DD-r2SCAN predicts that a N–Sc defect pair (N$_\text{O}$–Sc$_\text{Hf}$) in hafnium zirconium oxide (HfZrO$_{4}$) [Pc] (an ordered alloy, in its lowest form at each charge) (remark: not checked against measurements) has a relaxation volume for q = +1, E$_{F}$ at the VBM of 4.6 Å3 and a relaxation volume (charge state +1, electron reservoir at the CBM) of 6.7 Å3.

DD-r2SCAN gives a Hg-on-Sn substitution (Hg$_\text{Sn}$) in rutile O$_{2}$Sn [P4$_{2}$/mnm] (in its lowest form at each charge) (remark: not checked against measurements) a defect relaxation volume for q = 0 of 4.2 Å3.

DD-r2SCAN gives an Al–H defect pair (Al$_\text{Si}$–H$_\text{i}$) in zircon (O$_{4}$SiZr) (in its lowest form at each charge) (remark: not checked against measurements) a relaxation volume for q = +1, E$_{F}$ at the VBM of 6.3 Å3 and a relaxation volume (charge state +1, electron reservoir at the CBM) of 10.6 Å3.

DD-r2SCAN gives Tc on Zn's site in wurtzite ZnO (in its lowest form at each charge) (remark: the spin is unsure; not checked against measurements) a relaxation volume for q = +2, E$_{F}$ at the VBM of 10.2 Å3, a relaxation volume (charge state +2, electron reservoir at the CBM) of 15.2 Å3, a biaxial strain coefficient of the formation energy ((001) plane, tensile strain positive) in charge state +2, Fermi energy at the valence-band maximum of -189 meV/%, a lowest slope of formation energy vs. tensile strain among defect orientations, uniaxial stress along [100], charge +2, Fermi level at the valence band maximum of -55 meV/% and a formation energy change per unit tensile strain under [100] uniaxial stress, highest value over orientations, q = +2, E$_{F}$ at the valence band maximum of -46 meV/%.

DD-r2SCAN predicts that Nb on Ge's site in diamond-cubic Ge [Fd-3m] (in its lowest form at each charge) has a relaxation volume for q = -1, E$_{F}$ at the VBM of 10.7 Å3, a relaxation volume (charge state -1, electron reservoir at the CBM) of 2.9 Å3, a biaxial strain coefficient of the formation energy ((001) plane, tensile strain positive) in charge state -1, Fermi energy at the valence-band maximum of -64 meV/% and a formation energy strain slope, uniaxial tension ∥ [110], q = -1, E$_{F}$ − E$_{VBM}$ = 0 of -31 meV/%.

r2SCAN predicts that a Zr–Cu defect pair (Zr$_\text{Hf}$–Cu$_\text{i}$) in monoclinic HfO$_{2}$ (in its lowest form at each charge) (remark: not checked against measurements) has a relaxation volume for q = +1, E$_{F}$ at the VBM of 6.6 Å3, a relaxation volume (charge state +1, electron reservoir at the CBM) of 7.4 Å3, a biaxial strain coefficient of the formation energy ((001) plane, tensile strain positive) in charge state +1, Fermi energy at the valence-band maximum of -118 meV/% and a formation energy strain slope, uniaxial tension ∥ [100], q = +1, E$_{F}$ − E$_{VBM}$ = 0 of -9 meV/%.

r2SCAN predicts that Mn in an interstitial position (Mn$_\text{i}$) in rhombohedral AlLaO$_{3}$ (in the lowest form on its migration path) (remark: rough, as the host's stress is far from linear; a rival form or path lies close; not checked against measurements) has a relaxation volume for q = +2, E$_{F}$ at the VBM of 18.2 Å3 and a relaxation volume (charge state +2, electron reservoir at the CBM) of 16.3 Å3.

r2SCAN predicts that Y on Al's site next to a vacancy of O in α-Al2O3 [R-3c] (in its lowest form at each charge) (remark: not checked against measurements) has a defect relaxation volume for q = 0 of 9.5 Å3, a biaxial strain coefficient of the formation energy, (001) plane, tensile strain positive, charge state q = 0 of -337 meV/%, a strain derivative of the defect formation energy for uniaxial stress along [100] (tensile strain positive), charge state 0, minimum over defect orientations of -125 meV/% and a strain derivative of the defect formation energy for uniaxial stress along [100] (tensile strain positive), charge state 0, maximum over defect orientations of -113 meV/%.

r2SCAN predicts that interstitial vanadium (V, which isn't a vacancy) in bixbyite In2O3 [Ia-3] (in the lowest form on its migration path) (remark: energies and stresses disagree on it; not checked against measurements) has a relaxation volume for q = +3, E$_{F}$ at the VBM of 11.6 Å3 and a relaxation volume (charge state +3, electron reservoir at the CBM) of 27.8 Å3.

r2SCAN predicts that Be on Ga's site next to S on O's site in β-Ga2O3 [C2/m] (in its lowest form at each charge) (remark: not checked against measurements) has a relaxation volume for q = +1, E$_{F}$ at the VBM of 1.5 Å3, a relaxation volume (charge state +1, electron reservoir at the CBM) of 8.7 Å3, a biaxial strain coefficient of the formation energy ((001) plane, tensile strain positive) in charge state +1, Fermi energy at the valence-band maximum of 77 meV/% and a formation energy strain slope, uniaxial tension ∥ [100], q = +1, E$_{F}$ − E$_{VBM}$ = 0 of 69 meV/%.

DD-r2SCAN predicts that an Al–Sc defect pair (Al$_\text{Si}$–Sc$_\text{Si}$) in 4H-CSi [P6$_{3}$mc] (in its lowest form at each charge) (remark: not checked against measurements) has a relaxation volume for q = -1, E$_{F}$ at the VBM of 12.8 Å3, a relaxation volume (charge state -1, electron reservoir at the CBM) of 12.4 Å3, a biaxial strain coefficient of the formation energy ((001) plane, tensile strain positive) in charge state -1, Fermi energy at the valence-band maximum of -381 meV/%, a lowest slope of formation energy vs. tensile strain among defect orientations, uniaxial stress along [100], charge -1, Fermi level at the valence band maximum of -157 meV/% and a formation energy change per unit tensile strain under [100] uniaxial stress, highest value over orientations, q = -1, E$_{F}$ at the valence band maximum of -149 meV/%.

r2SCAN predicts that a Nb–Sr defect pair (Nb$_\text{Zr}$–Sr$_\text{Zr}$) in monoclinic O$_{2}$Zr (in its lowest form at each charge) (remark: not checked against measurements) has a relaxation volume for q = -2, E$_{F}$ at the VBM of 11.5 Å3 and a relaxation volume (charge state -2, electron reservoir at the CBM) of 11.3 Å3.

HSE06 predicts that a Ta-on-In substitution (Ta$_\text{In}$) in zinc-blende InP (in its lowest form at each charge) has a relaxation volume for q = +2, E$_{F}$ at the VBM of 0.7 Å3, a relaxation volume (charge state +2, electron reservoir at the CBM) of 29.0 Å3, a biaxial strain coefficient of the formation energy ((001) plane, tensile strain positive) in charge state +2, Fermi energy at the valence-band maximum of -3 meV/% and a formation energy strain slope, uniaxial tension ∥ [110], q = +2, E$_{F}$ − E$_{VBM}$ = 0 of -1 meV/%.

PBEsol gives interstitial Zr in HfSiO4 [I41/amd] (in the lowest form on its migration path) (remark: not checked against measurements) a relaxation volume for q = +2, E$_{F}$ at the VBM of 14.8 Å3 and a relaxation volume (charge state +2, electron reservoir at the CBM) of 22.1 Å3.

r2SCAN gives B in an interstitial position (B$_\text{i}$) in hexagonal GeO$_{2}$ (in the lowest form on its migration path) (remark: depends on the cell's size; a rival form or path lies close; not checked against measurements) a relaxation volume for q = +3, E$_{F}$ at the VBM of -11.7 Å3 and a relaxation volume (charge state +3, electron reservoir at the CBM) of 8.3 Å3.

DD-r2SCAN gives an O–Sn defect pair (O$_\text{N}$–Sn$_\text{Ga}$) in hexagonal GaN (in its lowest form at each charge) (remark: the pair may not be bound; not checked against measurements) a relaxation volume for q = +2, E$_{F}$ at the VBM of 8.0 Å3, a relaxation volume (charge state +2, electron reservoir at the CBM) of 20.1 Å3, a biaxial strain coefficient of the formation energy ((001) plane, tensile strain positive) in charge state +2, Fermi energy at the valence-band maximum of -227 meV/%, a lowest slope of formation energy vs. tensile strain among defect orientations, uniaxial stress along [100], charge +2, Fermi level at the valence band maximum of -80 meV/% and a formation energy change per unit tensile strain under [100] uniaxial stress, highest value over orientations, q = +2, E$_{F}$ at the valence band maximum of -75 meV/%.

HSE06 gives a S–S defect pair (S$_\text{O}$–S$_\text{O}$) in α-quartz O$_{2}$Si [P3$_{2}$21] (in its lowest form at each charge) (remark: not checked against measurements) a defect relaxation volume for q = 0 of 38.8 Å3, a biaxial strain coefficient of the formation energy, (001) plane, tensile strain positive, charge state q = 0 of -145 meV/%, a strain derivative of the defect formation energy for uniaxial stress along [100] (tensile strain positive), charge state 0, minimum over defect orientations of -89 meV/% and a strain derivative of the defect formation energy for uniaxial stress along [100] (tensile strain positive), charge state 0, maximum over defect orientations of -42 meV/%.

HSE06 gives interstitial Ge in zinc-blende GaP [F-43m] (in the lowest form on its migration path) (remark: a rival form or path lies close; not checked against measurements) a relaxation volume for q = +2, E$_{F}$ at the VBM of 25.2 Å3 and a relaxation volume (charge state +2, electron reservoir at the CBM) of 18.8 Å3.

DD-r2SCAN predicts that Fe in an interstitial position (Fe$_\text{i}$) in zinc-blende AsGa [F$\bar{4}$3m] (in its lowest form at each charge) has a relaxation volume for q = +1, E$_{F}$ at the VBM of 8.9 Å3, a relaxation volume (charge state +1, electron reservoir at the CBM) of 27.1 Å3, a biaxial strain coefficient of the formation energy ((001) plane, tensile strain positive) in charge state +1, Fermi energy at the valence-band maximum of -48 meV/%, a lowest slope of formation energy vs. tensile strain among defect orientations, uniaxial stress along [110], charge +1, Fermi level at the valence band maximum of -28 meV/% and a formation energy change per unit tensile strain under [110] uniaxial stress, highest value over orientations, q = +1, E$_{F}$ at the valence band maximum of -19 meV/%.

PBEsol gives Pd in an interstitial position (Pd$_\text{i}$) in anatase O$_{2}$Ti [I4$_{1}$/amd] (in the lowest form on its migration path) (remark: not checked against measurements) a relaxation volume for q = +2, E$_{F}$ at the VBM of 9.7 Å3 and a relaxation volume (charge state +2, electron reservoir at the CBM) of 7.3 Å3.

PBEsol gives He in an interstitial position (He$_\text{i}$) in bcc Nb (in the lowest form on its migration path) (remark: this method missed its lab check) a trace of the relaxation volume tensor of 6.2 Å3.

r2SCAN gives Cl trapped at a vacancy of C in Ti2CN [I41/amd] (Cl next to 6 Ti and 5 N and 7 C, one N atom moved from its own site to a site of C) (remark: rough, from a coarse k-mesh) a trace of the relaxation volume tensor of 11.0 Å3.

r2SCAN gives Au on Zn's site in zinc-blende ZnSe [F-43m] (in its lowest form at each charge) (remark: not checked against measurements) a relaxation volume for q = -1, E$_{F}$ at the VBM of 5.6 Å3, a relaxation volume (charge state -1, electron reservoir at the CBM) of -4.9 Å3, a biaxial strain coefficient of the formation energy ((001) plane, tensile strain positive) in charge state -1, Fermi energy at the valence-band maximum of -19 meV/% and a formation energy strain slope, uniaxial tension ∥ [110], q = -1, E$_{F}$ − E$_{VBM}$ = 0 of -10 meV/%.

r2SCAN predicts that a Zr–Zr defect pair (Zr$_\text{Sc}$–Zr$_\text{Sc}$) in cubic O$_{3}$Sc$_{2}$ [Ia$\bar{3}$] (in its lowest form at each charge) (remark: not checked against measurements) has a defect relaxation volume for q = 0 of 6.3 Å3, a min. slope of formation energy vs. (001) biaxial tensile strain across orientational variants of the defect, charge 0 of -87 meV/%, a biaxial strain coefficient of the defect formation energy ((001) plane, tensile positive), highest value over all orientations, charge state 0 of -70 meV/%, a strain derivative of the defect formation energy for uniaxial stress along [110] (tensile strain positive), charge state 0, minimum over defect orientations of -52 meV/% and a strain derivative of the defect formation energy for uniaxial stress along [110] (tensile strain positive), charge state 0, maximum over defect orientations of -14 meV/%.

DD-r2SCAN predicts that a Zn-site vacancy (V$_\text{Zn}$) in zinc-blende TeZn (in its lowest form at each charge) (remark: not checked against measurements) has a relaxation volume for q = -1, E$_{F}$ at the VBM of -15.9 Å3, a relaxation volume (charge state -1, electron reservoir at the CBM) of -32.8 Å3, a biaxial strain coefficient of the formation energy ((001) plane, tensile strain positive) in charge state -1, Fermi energy at the valence-band maximum of 46 meV/%, a lowest slope of formation energy vs. tensile strain among defect orientations, uniaxial stress along [110], charge -1, Fermi level at the valence band maximum of 5 meV/% and a formation energy change per unit tensile strain under [110] uniaxial stress, highest value over orientations, q = -1, E$_{F}$ at the valence band maximum of 40 meV/%.

DD-r2SCAN predicts that Si on Y's site next to Si on Y's site in cubic Y2O3 [Ia-3] (in its lowest form at each charge) (remark: not checked against measurements) has a relaxation volume for q = +2, E$_{F}$ at the VBM of -26.4 Å3, a relaxation volume (charge state +2, electron reservoir at the CBM) of -17.0 Å3, a min. slope of formation energy vs. (001) biaxial tensile strain across orientational variants of the defect, q = +2, E$_{F}$ = VBM of 121 meV/%, a largest (most positive) strain derivative of the formation energy among defect orientations, (001) biaxial tension, charge state +2, Fermi level at the valence band maximum of 360 meV/%, a lowest slope of formation energy vs. tensile strain among defect orientations, uniaxial stress along [110], charge +2, Fermi level at the valence band maximum of -15 meV/% and a formation energy change per unit tensile strain under [110] uniaxial stress, highest value over orientations, q = +2, E$_{F}$ at the valence band maximum of 167 meV/%.

HSE06 predicts that a C–Te defect pair (C$_\text{Si}$–Te$_\text{Si}$) in diamond cubic Si (in its lowest form at each charge) has a relaxation volume for q = +1, E$_{F}$ at the VBM of -6.0 Å3, a relaxation volume (charge state +1, electron reservoir at the CBM) of -8.8 Å3, a biaxial strain coefficient of the formation energy ((001) plane, tensile strain positive) in charge state +1, Fermi energy at the valence-band maximum of 46 meV/%, a lowest slope of formation energy vs. tensile strain among defect orientations, uniaxial stress along [110], charge +1, Fermi level at the valence band maximum of -35 meV/% and a formation energy change per unit tensile strain under [110] uniaxial stress, highest value over orientations, q = +1, E$_{F}$ at the valence band maximum of 78 meV/%.

r2SCAN predicts that migration of the Cl interstitial in titanium aluminum nitride (TiAlN$_{2}$) [I4$_{1}$/amd] (at rest Cl takes a site of N and pushes that atom out, at the highest saddle for diffusion within the (001) plane, Cl next to 2 Al and 4 N and 3 Ti, host N displaced off the lattice sites) (remark: rough, from a coarse k-mesh) has a trace of the relaxation volume tensor of 27.2 Å3.

r2SCAN predicts that He in an interstitial position (He$_\text{i}$) in Pd [Fm$\bar{3}$m] (another low site, He next to 4 Pd, 1.61 Å from the nearest ideal Pd site) (remark: run without spin, though r2SCAN would give the crystal moments; rough, from a coarse k-mesh) has a trace of the relaxation volume tensor of 10.4 Å3.

r2SCAN predicts that C interstitial at the perfect 60° dislocation in C [Fd$\bar{3}$m] (Burgers vector 1/2⟨110⟩, line along ⟨110⟩, glide plane (111), core structure: glide set, with a 5/7 ring and its core atoms paired along the line, one defect per 10.1 Å of line) has a relaxation volume Ω$_{rel}$ in the bulk for charge state 0 of 10.9 Å3.

r2SCAN predicts that a S–vacancy defect pair (S$_\text{N}$–V$_\text{N}$) in BN [F$\bar{4}$3m] (in the lowest form on its migration path) (remark: the pair may not be bound; not checked against measurements) has a relaxation volume for q = +2, E$_{F}$ at the VBM of 8.7 Å3 and a relaxation volume (charge state +2, electron reservoir at the CBM) of 9.8 Å3.

HSE06 predicts that a Mg–Y defect pair (Mg$_\text{Al}$–Y$_\text{Al}$) in 2H-AlN (in its lowest form at each charge) (remark: not checked against measurements) has a relaxation volume for q = +1, E$_{F}$ at the VBM of 16.8 Å3, a relaxation volume (charge state +1, electron reservoir at the CBM) of 23.8 Å3, a biaxial strain coefficient of the formation energy ((001) plane, tensile strain positive) in charge state +1, Fermi energy at the valence-band maximum of -331 meV/%, a lowest slope of formation energy vs. tensile strain among defect orientations, uniaxial stress along [100], charge +1, Fermi level at the valence band maximum of -134 meV/% and a formation energy change per unit tensile strain under [100] uniaxial stress, highest value over orientations, q = +1, E$_{F}$ at the valence band maximum of -97 meV/%.